Simulation summary

rSCAN gives rocksalt NTi in Fm-3m (shear strain of +2.4% between the [001] and [110] directions) a calculated energy gap of 0.00 eV. Experiment gives unstrained NTi (rock-salt (B1), Fm-3m) a band gap of 0 eV (a metal, no gap).

SevenNet-l3i5 (machine-learned potential) gives CuSe3SnY in Ama2 a formation enthalpy of -0.96 eV atom⁻¹.

PBEsol predicts that BeCd2Te8Zn5 in R3m has a formation enthalpy of -0.36 eV atom⁻¹.

r2SCAN gives S4SeZr in P2/m a hole effective mass (harmonic mean over directions) of 0.223 m_0.

r2SCAN predicts that CaCo3GeSn in P-6m2 (with the lattice vectors of CaRh3SnGe) (remark: doubtful; without LO-TO splitting) has a highest phonon wavenumber at q = 0 (without LO–TO splitting) of 245 cm⁻¹.

r2SCAN predicts that K2O6OsSr in Fm-3m (remark: doubtful) has a static k value of 17.5.

TM gives BrCl5Cs2Pu in Cm a magnetic moment per atom of 0.44 μB/atom.

PBEsol predicts that C11b Ge2Mo (shear strain of +3% between the [001] and [100] directions) has an electronic density of states near the Fermi level (within about 0.2 eV) of 0.239 states/eV per atom, an average Fermi velocity of 4.001 10⁵ m/s, a strain energy Es of 6.422 meV per atom and a σ_shear of 4.658 GPa.